Within DD-RSH-CAM, interstitial B in zinc-blende ZnSe [F-43m] is found to have a nearest-neighbour B–Se distance, charge state +3 of 1.96 Å, a nearest-neighbour B–Zn distance, charge state +1 of 1.95 Å, a nearest-neighbour B–Se distance, charge state 0 of 1.85 Å and a nearest-neighbour B–Se distance, charge state -1 of 1.93 Å.